Calculated properties

Co1 Ru1 (Pmma), dilute Sr dopant | r²SCAN (remark: it replaces Ru) | enthalpy of solution at saturation 3.74 eV | change in volume on solute incorporation 13.6 Å³ per solute atom